When one N2 molecule in glassy WO3 (at one cell's bottleneck, centred 3.27 Å from the nearest atom of the undisturbed glass, closest contact N to O 3.15 Å, at the transition state) is calculated with r²SCAN+rVV10 (remark: a learned potential made the glass; its cells are open ones, with large voids; the gas only turns or shifts at the saddle; a lower path may be missing; the top is approximate, as no saddle converged), the harmonic vibrational frequency of the guest's highest mode with the glass atoms frozen is 2500 cm^-1, the 2nd highest harmonic frequency from the guest-only partial Hessian is 80 cm^-1, the 3rd highest harmonic frequency of the guest (host atoms fixed) is 70 cm^-1 and the 4th highest harmonic frequency from the guest-only partial Hessian is 40 cm^-1.

We ran r²SCAN+rVV10 on one H2O molecule in glassy TiSi2O6 (at one cell's lowest site, centred 2.28 Å from the nearest atom of the undisturbed glass, closest contact H to O 1.63 Å, at rest) (remark: a learned potential made the glass; bonds of the glass change) and found that its harmonic vibrational frequency of the guest's highest mode with the glass atoms frozen is 3530 cm^-1, its 2nd highest harmonic frequency from the guest-only partial Hessian is 3160 cm^-1, its 3rd highest harmonic frequency of the guest (host atoms fixed) is 1620 cm^-1, its 4th highest harmonic frequency from the guest-only partial Hessian is 880 cm^-1, its 5th highest harmonic frequency from the guest-only partial Hessian is 790 cm^-1 and its 6th highest harmonic frequency from the guest-only partial Hessian is 570 cm^-1.

We ran r²SCAN+rVV10 on one NH3 molecule in glassy GeSe2 (at one cell's bottleneck, centred 2.15 Å from the nearest atom of the undisturbed glass, closest contact H to Se 2.62 Å, at the transition state) (remark: a learned potential made the glass; one of the path's saddles is unconfirmed, so the barrier may be too low; a lower path may be missing) and found that its 7th highest harmonic frequency from the guest-only partial Hessian is 320 cm^-1, its 8th highest harmonic frequency from the guest-only partial Hessian is 270 cm^-1, its 9th highest harmonic frequency from the guest-only partial Hessian is 210 cm^-1, its 10th highest harmonic frequency from the guest-only partial Hessian is 180 cm^-1 and its 11th highest harmonic frequency from the guest-only partial Hessian is 130 cm^-1.

We ran r²SCAN+rVV10 on one Kr atom in glassy MgAl2O4 (at one cell's lowest site, centred 2.31 Å from the nearest atom of the undisturbed glass, closest contact Kr to Mg 2.60 Å, at rest) (remark: a learned potential made the glass; bonds of the glass change) and found that its harmonic vibrational frequency of the guest's highest mode with the glass atoms frozen is 170 cm^-1, its 2nd highest harmonic frequency from the guest-only partial Hessian is 140 cm^-1 and its 3rd highest harmonic frequency of the guest (host atoms fixed) is 90 cm^-1.

We ran r²SCAN+rVV10 on one triplet O2 molecule in glassy MgSiO3 (at one cell's bottleneck, in a ring of 1 Mg, 4 Si and 5 O atoms, centred 1.8 Å from the nearest atom of the undisturbed glass, closest contact O to Mg 2.14 Å, at the transition state) (remark: a learned potential made the glass; the search can miss sites where the gas takes an electron or reacts; a lower path may be missing) and found that its harmonic vibrational frequency of the guest's highest mode with the glass atoms frozen is 1430 cm^-1, its 2nd highest harmonic frequency from the guest-only partial Hessian is 370 cm^-1, its 3rd highest harmonic frequency of the guest (host atoms fixed) is 360 cm^-1, its 4th highest harmonic frequency from the guest-only partial Hessian is 330 cm^-1 and its 5th highest harmonic frequency from the guest-only partial Hessian is 270 cm^-1.

When one NH3 molecule in glassy GeO2 (at one cell's lowest site, centred 2.45 Å from the nearest atom of the undisturbed glass, closest contact H to O 1.96 Å, at rest) is calculated with r²SCAN+rVV10 (remark: a learned potential made the glass), the 7th highest harmonic frequency from the guest-only partial Hessian is 830 cm^-1, the 8th highest harmonic frequency from the guest-only partial Hessian is 810 cm^-1, the 9th highest harmonic frequency from the guest-only partial Hessian is 400 cm^-1, the 10th highest harmonic frequency from the guest-only partial Hessian is 280 cm^-1, the 11th highest harmonic frequency from the guest-only partial Hessian is 220 cm^-1 and the 12th highest harmonic frequency from the guest-only partial Hessian is 200 cm^-1.

We ran r²SCAN+rVV10 on one triplet O2 molecule in glassy GeS2 (at one cell's lowest site, centred 3.28 Å from the nearest atom of the undisturbed glass, closest contact O to Ge 3.02 Å, at rest) (remark: a learned potential made the glass; the search can miss sites where the gas takes an electron or reacts) and found that its harmonic vibrational frequency of the guest's highest mode with the glass atoms frozen is 1600 cm^-1, its 2nd highest harmonic frequency from the guest-only partial Hessian is 100 cm^-1, its 3rd highest harmonic frequency of the guest (host atoms fixed) is 100 cm^-1, its 4th highest harmonic frequency from the guest-only partial Hessian is 90 cm^-1, its 5th highest harmonic frequency from the guest-only partial Hessian is 60 cm^-1 and its 6th highest harmonic frequency from the guest-only partial Hessian is 60 cm^-1.

When one NH3 molecule in borosilicate glass with four B to 15 Si (modelled as Si30B8O72) (at one cell's bottleneck, in a ring of 7 Si, 1 B and 8 O atoms, centred 2.19 Å from the nearest atom of the undisturbed glass, closest contact H to O 2.04 Å, at the transition state) is calculated with r²SCAN+rVV10 (remark: the glass is a bond-switching model; a lower path may be missing), the 7th highest harmonic frequency from the guest-only partial Hessian is 570 cm^-1, the 8th highest harmonic frequency from the guest-only partial Hessian is 530 cm^-1, the 9th highest harmonic frequency from the guest-only partial Hessian is 430 cm^-1, the 10th highest harmonic frequency from the guest-only partial Hessian is 300 cm^-1 and the 11th highest harmonic frequency from the guest-only partial Hessian is 230 cm^-1.

We ran r²SCAN+rVV10 on one He atom in amorphous SiO_x (x = 1.75) in a supercell of composition Si40O70 (at one cell's lowest site, centred 3.16 Å from the nearest atom of the undisturbed glass, closest contact He to O 3.15 Å, at rest) (remark: the glass is a bond-switching model) and found that its harmonic vibrational frequency of the guest's highest mode with the glass atoms frozen is 80 cm^-1 and its 2nd highest harmonic frequency from the guest-only partial Hessian is 60 cm^-1.